Simulation summary

GGA-PBEsol run on tetragonal Sr2CaCd2 (I4/mmm), wavelength: 633, thickness: 10 finished: lowest principal plasma energy = 3.37 eV, Ep,mid/Ep,max of the three principal plasma energies = 1, reflectivity R(λ = 633 nm) = 65 %, plasmonic quality factor −ε1/ε2 at 633 nm = 1.15, lightness index L* = 78, a* = 11
r²SCAN run on tetragonal PdTe (P4/nmm) finished: lowest principal plasma energy = 4.66 eV
r²SCAN run on tetragonal Li5Pt3Sb3 (I-4m2) finished: lowest principal plasma energy = 6.07 eV, planar-surface αs = 30 %, plasmonic quality factor −ε1/ε2 at 633 nm = 3.08, reflectivity R(λ = 633 nm) = 81 %, luminous transmittance in daylight (10 nm film) = 77 %, difference in reflectivity between polarization directions at a wavelength of 633 nm = 1 points
GGA-PBEsol run on SrPd2Ga2 (I4/mmm), wavelength: 633, thickness: 10 finished: lowest principal plasma energy = 5.46 eV, reflectivity R(λ = 633 nm) = 74 %, plasmonic quality factor −ε1/ε2 at 633 nm = 1.42, lightness index L* = 84, a* = 2, colour coordinate b* = 19